DFT results

Ag2GaAlO4 (space group C2/m), at 5 GPa
functional: PBE+D3(BJ)
harmonic mean of the directional hole effective masses: 1.136 m0

orthorhombic SiS2 (space group Ibam), +2.4% biaxial strain in the (001) plane, other dimensions held
functional: PBE+D3(BJ)
harmonic mean of the directional hole effective masses: 1.713 m0
energy difference ΔE with respect to the unstrained lattice: 1.963 meV atom⁻¹
avg. in-plane stress (+ = tension): 0.499 GPa